- hydroxylated wurtzite ZnO(0001), with 5.6 bridging OH per nm², surface O atom (bonded to 2 Zn, and to Al of the adsorbate; 0.2 Å above the adsorbate-free surface's top heavy atom) beside the adsorbed product of the step O-H* + AlCl3 → O-AlCl2* + HCl, coverage 0.92 per nm²: r2SCAN ΔSCF on r2SCAN+rVV10 geometries (remark: its lab check passed, but had no case like this; the slab has an unscreened polarization field; the product may have lower forms) final-state (screening) contribution to the O 1s binding energy shift from the substrate line 0.52 eV